near-interface dangling-bond defect on a Si atom bonded to three O atoms, in SiO₂ on the polar (0001)/(000-1) surfaces of 4H-SiC, 4.6 Å into the amorphous SiO2 from interface 1, the Si face, (0001), of 4H-SiC against SiO2, total charge 0, reaction: Si• + NH3 → Si-NH2 + H by r2SCAN meta-GGA (remark: one path at one site in one model; the bonds that change differ from those named; only H's modes are counted; not checked against measurements) -> zero-point vibrational energy (ZPVE) correction to the forward barrier height, with H -0.276 eV, ZPE(TS) − ZPE(initial state), D isotope -0.196 eV, ZPE correction to the reverse activation energy (H) 0.034 eV, ΔE_ZPE,rev (D) 0.024 eV, ZPE correction to ΔE_rxn with ordinary hydrogen (protium) -0.311 eV, change in reaction energy due to zero-point energy, deuterated -0.220 eV
amorphous SiO₂ surface with OH at an areal density of 4.1 nm⁻², C atom (in C4H11O2Si; bonded to 2 H and 2 C) of the adsorbed product of the step O-Si(nPr)(OMe)2* + H2O → O-Si(nPr)(OH)(OMe)* + MeOH (earlier: Si(nPr)(OMe)3 binds at O-H and loses OMe as MeOH), surface concentration Γ = 0.69 nm⁻² by r2SCAN ΔSCF on r2SCAN+rVV10 geometries (remark: its lab check passed, but had no case like this; one small patch, and a learned potential made the glass; the surface is metastable, as it has a lower form; the product may have lower forms) -> carbon 1s ionisation energy referred to the adsorbate-free surface's vacuum level after calibration against a single measured line 290.05 eV
Si(111), with one H on each top Si atom, then modified (H replaced by F: 5.2 per nm²), recoil ejection of F from the surface, kick along the outward normal to the F atom, which has 1 F-Si bond to the surface and is outermost, 1.15 nm² cell at 0 K by r2SCAN meta-GGA (remark: this method missed its lab check on differences between elements' cohesive energies) -> unrelaxed removal energy of neutral F (all atoms fixed) 5.76 eV
LaMgRh in Pnma, r2SCAN structure, axes b < a < c by r2SCAN + Boltzmann transport with a constant mean free path (remark: not checked against measurements) -> Δρ⊥/ρ0 (orbital, averaged over three axes, Bλ = 100 T·nm) 4.0 %, Δρ⊥/ρ0 (orbital, averaged over three axes, Bλ = 1000 T·nm) 61 %, three-axis-averaged longitudinal orbital magnetoresistance at Bλ = 100 T·nm 1.7 %, three-axis-averaged longitudinal orbital magnetoresistance at Bλ = 1000 T·nm 26 %
cyclo-CH₂CH₂CHCHCH adsorbed on Ru(101̄1) by RPBE//rev-vdW-DF2 (remark: the same calculation in rev-vdW-DF2 missed its lab check) -> E_form using CH₄ gas and H₂ gas as references 5.24 eV
InAs (F-43m) with Ge on 6.25% of the In sites (1.1×10²¹ cm⁻³), periodic array of neutral dopants, at the undoped r2SCAN+rVV10 lattice, no spin-orbit coupling by HSE06 on r2SCAN geometries (remark: not checked against measurements) -> n/ND 1, calculated energy gap of the pure host crystal 0.382 eV
amorphous In-Ga-Zn oxide (In:Ga:Zn = 1:3:6), O atom (neighbours Ga at 1.91 Å (which has 4 O), Zn at 1.93 Å (4 O), Zn at 2.01 Å (4 O), Zn at 2.11 Å (4 O)), defect-free, quenched sample 4, 1 eV broadening, energy scale calibrated to ZnO's measured peak by r2SCAN with a full core hole (remark: such values missed their lab check; a learned potential made the glass) -> leading-edge position of the O K-edge XAS at σ_abs = 0.25 Mb 532.39 eV, centre of gravity of the oxygen K-edge X-ray absorption spectrum over 528–548 eV 538.82 eV, O K-edge XANES peak energy (peak 1 of 2) 534.5 eV, O K-edge NEXAFS peak energy (2nd peak out of 2) 538.8 eV
isolated neutral Mg–Br atom pair, lowest-lying state found, measured from the free-atom dissociation limit by scalar-relativistic PBE0 (remark: not checked against measurements) -> pair interaction energy at an interatomic distance of 0.5 Å 867.3 eV, pair interaction energy at an interatomic distance of 0.7 Å 295.7 eV, pair interaction energy at an interatomic distance of 0.8 Å 178.9 eV, pair interaction energy at an interatomic distance of 0.9 Å 113.9 eV, pair interaction energy at an interatomic distance of 1 Å 75.85 eV, pair interaction energy at an interatomic distance of 1.1 Å 52.01 eV
Si0.5Ge0.5(100)-(2×1), with one H on each dimer atom, SiHCl3 adsorbed, 1.22 nm² cell by r2SCAN+rVV10 (remark: one random arrangement of the alloy) -> minimum Si(molecule)–H(surface) distance 2.97 Å
orthorhombic Pca2₁ Hf₀.₅Zr₀.₅O₂, (111) film, εxx = εyy = +2%, single SQS cell (Hf₁₆Zr₁₆O₆₄) by r2SCAN meta-GGA (remark: not checked against measurements) -> a lattice parameter 5.317 Å, b 5.093 Å, c-axis lattice constant 5.110 Å
surface reaction TiF₂(ads) + H(ads) → TiF(ads) + HF(ads) on N/Ti-terminated TiN(100) by rev-vdW-DF2 (remark: freeing the products takes more than this barrier; a reactant or product has no intact minimum) -> length of the breaking Ti-F bond in the transition state 2.68 Å, F···H distance in the TS geometry (bond making) 1.02 Å, magnitude of the TS imaginary frequency with the slab atoms held fixed 55 cm^-1, net atomic Bader charges summed over the adsorbate in the transition state 0.53 e, ZPE difference between transition state and initial state 0.06 eV
aqueous cleavage of the As-O bond of As(OH)2-OAs(OH)2 (a cluster model of the native oxide of a III-V compound of As) by H2O2 (keeping its O-O bond), direct mechanism with no adduct intermediate, 3 additional explicit waters, etchant concentration 1 mol/L by ωB97M-V/SMD//B3LYP-D4 (remark: this method missed its lab check; the change with temperature is unreliable; a lower path may exist) -> ΔG‡ at 80 °C (maximum rise in G from the reactants or any prior minimum) 98.8 kJ mol⁻¹, log10 of the Eyring rate constant per bond (s⁻¹) at 80 °C and 1 M etchant -1.7
amorphous InGaZnO₄ generated with a cooling rate of 3 K/ps, O atom (neighbours Ga at 1.83 Å (which has 3 O), Zn at 1.92 Å (4 O), In at 2.08 Å (5 O); 2.78 Å from the defect) at an O vacancy (charge +1; the missing O was bonded to 2 Ga and 1 Zn; nearest metals Ga at 1.6 Å, Zn at 1.7 Å, Ga at 2.1 Å, Zn at 3.6 Å and Zn at 3.6 Å) by LAK on r2SCAN geometries (remark: a learned potential made the glass; this form is never the stable one in HSE06) -> atomic s spin population ρs in the PAW sphere 0.004 electrons, p-projected spin density integrated over the atomic PAW sphere 0.049 electrons
loss of one H atom from adsorbed SiHI₂ to the surface, forming SiI₂* and H*, on Si-terminated CoSi₂(111) by rev-vdW-DF2 -> length of the breaking Si-H bond in the transition state 2.29 Å, magnitude of the TS imaginary frequency with the slab atoms held fixed 108 cm^-1, net atomic Bader charges summed over the adsorbate in the transition state -0.43 e, ZPE difference between transition state and initial state -0.05 eV
single K atom on freestanding pristine monolayer 1H-MoS₂, TS for passing through the sheet by r2SCAN+rVV10 -> energy cost of deforming the sheet 8.27 eV
reaction Ir(MeCp)(cod)* → Ir(cyclo[CCH2CH2CHCHCH2CH2CH])(MeCp)* + H* on Ir(111) precovered with 1.2 (MeCp) per nm², 1.61 nm² cell, cod: 1,5-cyclooctadiene by rev-vdW-DF2 (remark: this method missed its lab check on clean surfaces' barriers; the barrier may be too high, as the path starts above the reactants' lowest state) -> activation barrier relative to the adsorbed reactant 0.75 eV
gas-phase reaction Hf(NEt2)4 → Hf(NHEt)(NEt2)3 + C2H4 by ωB97M(2)//PBE0-D3(BJ) (remark: not checked against measurements) -> reaction enthalpy change, ΔH_rxn (298 K) 75.7 kJ mol⁻¹
clean (110) facet of W, Mo(C6H6)2 adsorbed on a full inhibitor layer of (dimethylamino)trimethylsilane (bound by SiMe3(NMe2) → SiC5H14N* + ½ H2; 2.0 per nm²), less one molecule per cell,, in-plane cell area 1.48 nm², pressure of the gas 10 Pa by transition-state theory on optB88-vdW//r2SCAN+rVV10 (remark: not checked against measurements; a structure isn't fully relaxed; with estimated vibrations) -> log10 of the equilibrium fractional coverage of the molecular (non-dissociated) precursor state at 250 °C, ignoring its reactions 0.0
conversion of [Cd(H₂O)₇]²⁺ to [Cd(C₃H₄N₂)(H₂O)₅]²⁺ in water with uptake of one C₃H₄N₂ and loss of 2 H₂O, ligand, in any protonation state: imidazole by ωB97M-V/SMD//B3LYP-D4 with no outer waters (remark: this method missed its lab check; the method's mean absolute error on like measurements is 8.1 log units) -> lg K for complex formation at 25 °C 4.7, standard-state reaction Gibbs free energy (25 °C) -27.0 kJ mol⁻¹
the Σ79 (10 7 3)[-111] symmetric tilt grain boundary in fcc Cu by DFT (PBEsol) (remark: the same calculation in r2SCAN missed its lab check) -> γGB 1.024 J/m2
La- and Ta-codoped o-ZrO₂ (Pca2₁), La at 12.5% and Ta at 12.5% of the cation sublattice, no applied stress, Zr₂₄La₄Ta₄O₆₄ quasirandom supercell (one configuration), homogeneous reversal via polar-spacer layer interchange by DFT-LDA (remark: not checked against measurements; the polar phase is strongly distorted) -> energy difference between the reversed and initial states at fixed dopant positions -8.9 meV per formula unit, c-axis spontaneous polarization, half the polarization change on switching 48.3 μC/cm²
CH₃C(CH₃)O adsorbate on γ-phase TiAl(110) with Al termination by rev-vdW-DF2 -> shortest C–Al bond length between adsorbate and surface 2.08 Å, shortest O–Al bond length between adsorbate and surface 1.94 Å, shortest O–Ti bond length between adsorbate and surface 2.15 Å, intra-adsorbate C–C bond length 1.51 Å, C-O bond length of the adsorbed species 1.55 Å
non-crystalline In–Ga–Zn oxide with [In]:[Ga]:[Zn] = 2:1:2, O atom (bonded to 3 In and 1 Zn; 3.03 Å from the defect) at an O vacancy (charge 0; the missing O was bonded to 2 Ga and 1 Zn; nearest metals Ga at 1.4 Å, Ga at 1.7 Å, Zn at 2.0 Å, Zn at 3.0 Å and In at 3.2 Å) by LAK on r2SCAN geometries (remark: such values missed their lab check; a learned potential made the glass) -> nuclear quadrupole coupling constant C_Q of ¹⁷O 3.44 MHz
NO on Mo(111) by rev-vdW-DF2 -> shortest N–Mo bond length between adsorbate and surface 2.06 Å, shortest O–Mo bond length between adsorbate and surface 2.00 Å, N-O bond length of the adsorbed species 1.42 Å